Calculated properties

Crystal & Space group & System & Theory & Remark & Result \\
\hline
intermetallic Mg$_5$Rh$_4$Ga$_2$ & #2 & - & optB86b-vdW & - & density of electronic states g(E) within roughly 0.4 eV on either side of the Fermi level 0.273 states/eV per atom \\
rhodium bismuth sulfide (RhBiS$_2$) & #166 & Mn replacing Rh (Mn$_{Rh}$), doped with 25% manganese & OFR2 & doubtful & M$_{tot}$ per cell 3.608 μB \\